DFT results

AlGa3P2As2 in No. 25; GGA-PBEsol; mean atomic volume 21.8 Å³/atom
TiOCl, sheet, +1.2% biaxial strain in its plane; GGA-PBEsol; work function φ 5.20 eV
GaZnInO4 in R3m; SevenNet-0 (machine-learned potential); lowest q = 0 optical phonon frequency ν_opt (minus sign if imaginary) 81.70 cm^-1
SnGeSi2O8 in No. 35, biaxial ε_∥ = +0.8%, (100) plane; GGA-PBEsol; electron effective mass 0.29 m_e
GaCoY in No. 62; GGA-PBE; mean atomic volume 17.9 Å³/atom
Au3Sn2Cu2Al2 in P3m1; SevenNet-0 (machine-learned potential); elastic stiffness c11 98.54 GPa; elastic stiffness c12 81.67 GPa; elastic stiffness c13 50.93 GPa; elastic stiffness c33 76.17 GPa; elastic stiffness c44 4.11 GPa
HfCd2GeO6 in No. 146; DFT-LDA; heat of formation -2.40 eV/atom
Al4InScN6 in No. 8; GGA-PBEsol; a 5.623 Å; unit-cell edge length b 9.781 Å; cell parameter along the c axis 5.106 Å; mass per unit volume 4.160 g/cm3; mean nearest-neighbour distance 1.930 Å; conventional-cell β 90.14 deg